Compound	Symmetry	System	Method	Result
Pb4Zr3TiO12	Cm	electrons	HSE06+SOC	thermopower S with 1e+18 carriers/cm³ at 600 K -532 μV/K; thermopower S with 1e+19 carriers/cm³ at 600 K -337 μV/K; thermopower S with 1e+20 carriers/cm³ at 600 K -168 μV/K; thermopower S with 1e+21 carriers/cm³ at 600 K -57 μV/K
α-Ga4GeO8	C2/m	electrons	r2SCAN+SOC	thermopower S with 1e+18 carriers/cm³ at 600 K -423 μV/K; thermopower S with 1e+19 carriers/cm³ at 600 K -231 μV/K; thermopower S with 1e+20 carriers/cm³ at 600 K -80 μV/K